First-principles data

With DFT-LDA, we obtain for TiMnRhSn (space group F4̄3m) a shear modulus (VRH average) of 97.55 GPa, a Young's modulus (Voigt–Reuss–Hill average) of 254.8 GPa, a second-order elastic constant C11 of 341.7 GPa, a second-order elastic constant C12 of 157.7 GPa, a second-order elastic constant C44 of 101.5 GPa and a Poisson's ratio ν_H in the Hill approximation of 0.306.
Calculations on OsHBr₆ (space group C2/m) with PET-OMat-S+D3(BJ) (machine-learned potential) yield a shear modulus (VRH average) of 8.23 GPa, a Young's modulus (Voigt–Reuss–Hill average) of 20.07 GPa and a Poisson's ratio ν_H in the Hill approximation of 0.219.
Calculations on TiNbAl4 (space group F-43m) with PET-MAD-S 1.6 (machine-learned potential) yield a shear modulus (VRH average) of 103.2 GPa, a Young's modulus (Voigt–Reuss–Hill average) of 244.6 GPa, a second-order elastic constant C11 of 272.1 GPa, a second-order elastic constant C12 of 58.23 GPa, a second-order elastic constant C44 of 100.7 GPa and a Poisson's ratio ν_H in the Hill approximation of 0.185.
Calculations on InGa₃VSb₅ (space group R3m) with PET-OMat-S (machine-learned potential) yield a shear modulus (VRH average) of 16.80 GPa, a Young's modulus (Voigt–Reuss–Hill average) of 44.55 GPa, a second-order elastic constant C11 of 69.06 GPa, a second-order elastic constant C12 of 28.89 GPa, a second-order elastic constant C13 of 29.06 GPa and a second-order elastic constant C33 of 72.14 GPa.
Calculations on SrAuO₂ (space group C2/m) with r2SCAN meta-GGA yield a shear modulus (VRH average) of 34.83 GPa, a Young's modulus (Voigt–Reuss–Hill average) of 92.88 GPa, a Poisson's ratio ν_H in the Hill approximation of 0.333, a polycrystalline longitudinal sound velocity of 4.103 km s⁻¹ and a polycrystalline transverse sound velocity of 2.052 km s⁻¹.
With PET-MAD-S 1.6 (machine-learned potential), we obtain for RbAgAlF6 (space group C2) a shear modulus (VRH average) of 8.77 GPa, a Young's modulus (Voigt–Reuss–Hill average) of 24.18 GPa, a Poisson's ratio ν_H in the Hill approximation of 0.378, a polycrystalline longitudinal sound velocity of 3.531 km s⁻¹, a polycrystalline transverse sound velocity of 1.563 km s⁻¹ and a θ_D from elastic constants of 203.6 K.
With SevenNet-l3i5 (machine-learned potential), we obtain for RbCd₂BO₃Cl₂ (space group R32) a shear modulus (VRH average) of 8.45 GPa, a Young's modulus (Voigt–Reuss–Hill average) of 22.19 GPa, a second-order elastic constant C11 of 51.94 GPa, a second-order elastic constant C12 of 20.93 GPa, a second-order elastic constant C13 of 11.70 GPa and a second-order elastic constant C33 of 17.41 GPa.
With HSE06 hybrid DFT, we obtain for Mn₂FeIn (space group F4̄3m) (remark: not the ground state; doubtful) a shear modulus (VRH average) of 35.78 GPa, a Young's modulus (Voigt–Reuss–Hill average) of 92.82 GPa, a second-order elastic constant C11 of 88.21 GPa, a second-order elastic constant C12 of 70.13 GPa, a second-order elastic constant C44 of 80.99 GPa and a Poisson's ratio ν_H in the Hill approximation of 0.297.
With MACE-MPA-0 (machine-learned potential), we obtain for Na₂Sn₂O₅ (space group C2/m) a shear modulus (VRH average) of 23.45 GPa, a Young's modulus (Voigt–Reuss–Hill average) of 61.59 GPa, a Poisson's ratio ν_H in the Hill approximation of 0.313, a polycrystalline longitudinal sound velocity of 4.657 km s⁻¹, a polycrystalline transverse sound velocity of 2.429 km s⁻¹ and a θ_D from elastic constants of 315.5 K.
With PET-MAD-S 1.6 (machine-learned potential), we obtain for SrCa₃Ag₆Al₂ (space group R3m) a shear modulus (VRH average) of 24.35 GPa, a Young's modulus (Voigt–Reuss–Hill average) of 63.01 GPa, a second-order elastic constant C11 of 89.39 GPa, a second-order elastic constant C12 of 31.39 GPa, a second-order elastic constant C13 of 32.57 GPa and a second-order elastic constant C33 of 86.24 GPa.
Calculations on Zr₂InAlC (space group P4/mmm) with PET-OMAD-S (machine-learned potential) yield a shear modulus (VRH average) of 65.46 GPa, a Young's modulus (Voigt–Reuss–Hill average) of 168.3 GPa, a second-order elastic constant C11 of 263.9 GPa, a second-order elastic constant C12 of 58.34 GPa, a second-order elastic constant C13 of 81.50 GPa and a second-order elastic constant C33 of 210.0 GPa.
With EAM (force field), we obtain for Co₅Al (space group Cmmm) a shear modulus (VRH average) of 45.73 GPa, a Young's modulus (Voigt–Reuss–Hill average) of 124.0 GPa, a Poisson's ratio ν_H in the Hill approximation of 0.356, a polycrystalline longitudinal sound velocity of 5.240 km s⁻¹, a polycrystalline transverse sound velocity of 2.478 km s⁻¹ and a θ_D from elastic constants of 363.1 K.
With PET-MAD-S 1.6 (machine-learned potential), we obtain for SrPt₃Tl₂ (space group P6/mmm) a shear modulus (VRH average) of 36.98 GPa, a Young's modulus (Voigt–Reuss–Hill average) of 99.13 GPa, a second-order elastic constant C11 of 134.7 GPa, a second-order elastic constant C12 of 61.28 GPa, a second-order elastic constant C13 of 91.65 GPa and a second-order elastic constant C33 of 225.2 GPa.
Calculations on Hg₂SSe (space group P3m1) with DFT (PBEsol) yield a shear modulus (VRH average) of 14.59 GPa, a Young's modulus (Voigt–Reuss–Hill average) of 40.21 GPa, an energy relative to the I4̄2d phase of 9.17 meV atom⁻¹, a Poisson's ratio ν_H in the Hill approximation of 0.378, a polycrystalline longitudinal sound velocity of 3.075 km s⁻¹ and a polycrystalline transverse sound velocity of 1.363 km s⁻¹.
With MACE-MPA-0 (machine-learned potential), we obtain for Ca₃CdO₄ (space group Pmmm) a shear modulus (VRH average) of 64.03 GPa, a Young's modulus (Voigt–Reuss–Hill average) of 160.1 GPa, a Poisson's ratio ν_H in the Hill approximation of 0.250, a polycrystalline longitudinal sound velocity of 6.598 km s⁻¹, a polycrystalline transverse sound velocity of 3.809 km s⁻¹ and a θ_D from elastic constants of 523.0 K.
Calculations on AgBO₂ (silver metaborate) (space group Cc) with MACE-MPA-0 (machine-learned potential) (remark: doubtful: it relaxed to a cell whose proportions differ from the given one's by over 8%) yield a shear modulus (VRH average) of 11.47 GPa, a Young's modulus (Voigt–Reuss–Hill average) of 30.14 GPa, a Poisson's ratio ν_H in the Hill approximation of 0.314, a polycrystalline longitudinal sound velocity of 3.349 km s⁻¹, a polycrystalline transverse sound velocity of 1.745 km s⁻¹ and a θ_D from elastic constants of 227.9 K.